Calculated properties

Crystal, Space group, System, Theory, Remark, Isotropic hf interaction constant a of ⁶⁹Ga [MHz], "b(⁶⁹Ga) (axial hf term, A∥ = a + 2b) [MHz]"
beta-Ga₂O₃, C2/m, "Sn(Ga)–Ca(Ga) pair, charge +1, spin 1/2, on the Ga site with 6 O at a mean 2.00 Å and the Ga site with 6 O at a mean 2.00 Å, about C1 symmetry, nucleus: Ga with 4 O at 1.81 to 1.90 Å, 1.9 Å from the atom with the most spin", HSE06, the isotropic part lacks core polarization, -74.5, 1.91
GaN, -, "Wᵢ, charge +2, spin 1, about Cs symmetry, nucleus: Ga with 4 N at 1.93 to 2.00 Å, 4.54 Å from the atom with the most spin", PBEsol on HSE06 geometries, the isotropic part lacks core polarization, 59.5, 3.15
bixbyite In₂O₃, -, "N(O)–Ga(In) pair, charge +2, spin 1/2, on the In site with 6 O at a mean 2.19 Å, about C1 symmetry, nucleus: Ga with 4 O at 1.91 to 2.05 Å and 1 N at 1.92 Å, part of the defect, 1.92 Å from the atom with the most spin", DD-PBE0 on HSE06 geometries, the isotropic part lacks core polarization, -98.1, 3.07
GaAs, -, "Vac(As)–C(As) pair, charge -1, spin 1/2, about C1 symmetry, nucleus: Ga with 4 As at 2.45 to 2.48 Å, 4.09 Å from the atom with the most spin", HSE06, this charge is never the stable one; the isotropic part lacks core polarization, 162, 5.93
GaP, -, "Vac(P)–Si(Ga) pair, charge -1, spin 1/2, about C1 symmetry, nucleus: Ga with 4 P at 2.35 to 2.37 Å, 4.0 Å from the atom with the most spin", r2SCAN on HSE06 geometries, "a lower, rearranged state exists; the isotropic part lacks core polarization; in a test radical the isotropic part was over 25% off the all-electron value", 101, 6.39
α-quartz SiO₂, P3₂21, "Ga(Si)–Al(Si) pair, charge -1, spin 1/2, about C1 symmetry, nucleus: Ga with 4 O at 1.78 to 1.90 Å, part of the defect, 1.9 Å from the atom with the most spin", DD-PBE0 on HSE06 geometries, the isotropic part lacks core polarization, -77.6, 1.80